Computed values

chalcopyrite CuGaS2 in No. 122; r2SCAN meta-GGA; rms displacement of Cu along c at 298 K 0.116 Å; rms displacement of Cu perpendicular to c at 298 K 0.115 Å; rms displacement of Ga along c at 298 K 0.087 Å; rms displacement of Ga perpendicular to c at 298 K 0.089 Å; rms displacement of S along c at 298 K 0.087 Å; rms displacement of S perpendicular to c at 298 K 0.086 Å
Cd2ZrF8·6H2O in C2/c; r²SCAN+rVV10; RMS atomic displacement (Cd, a axis, 298 K) 0.104 Å; b-axis RMS displacement of Cd at 298 K 0.111 Å; rms displacement of Cd along c at 298 K 0.119 Å; RMS atomic displacement (Zr, a axis, 298 K) 0.084 Å; b-axis RMS displacement of Zr at 298 K 0.089 Å; rms displacement of Zr along c at 298 K 0.099 Å
Ca2Ta2O7 in No. 12; r2SCAN meta-GGA; frequency ω of the strongest infrared-active mode 726 1/cm; infrared intensity I_IR of the strongest IR-active phonon 2241 km/mol; combined IR intensity of all vibrational modes 9857 km/mol; highest LO frequency of the IR-active modes 950 1/cm
BaGeV2O8 in P-3, at 600 K; r2SCAN meta-GGA; κ_lat 1.5 W/m·K; κ_lat without phonon-isotope scattering 1.5 W/m·K; κ_L at 100 nm grain size 1.4 W/m·K; phonon thermal diffusivity 0.59 mm²/s; constant-volume volumetric heat capacity ρc_v 2.62 MJ/(m³ K); heat-capacity-weighted relative anharmonic linewidth (% of phonon frequency) 6.9